* ZnSnS2 [R3m], sheet, thickness of 3 layers: rev-vdW-DF2 cleaving energy 0.3 J/m²
* (0001)-oriented 4H-Ge surface, 6.7 Å layer with hydrogen surface passivation: rev-vdW-DF2 electron affinity (EA) 4.3 eV
* (11-20)-oriented HfWCN surface [P3m1], film thickness 5.9 Å: DFT (PBEsol) avg. NN distance rNN 2.071 Å, slab thickness between the outermost nuclei 4.574 Å, separation of the closest pair of atoms 1.986 Å
* (111)-oriented NiSi2 surface [Fm-3m], film thickness 15.6 Å: DFT (PBEsol) surface energy γ 1.2 J/m²
* ZrSn2S6 [C2/m], sheet, 1-layer: MACE-MPA-0+D3(BJ) (machine-learned potential) cleaving energy 0.4 J/m²
* MoIrCuAl6 [I4mm], (100) surface, 4.0 Å film: DFT (LDA) E_vac − EF 4.4 eV
* (11-20)-oriented Si2CGe surface [P3m1], film thickness 5.1 Å: DFT (LDA) E_vac − EF 5.2 eV
* (010)-oriented PdNi3Si4 surface [P21/m], film thickness 6.8 Å: DFT (r2SCAN) density of states within about 0.2 eV of the Fermi energy 0.338 states/eV per atom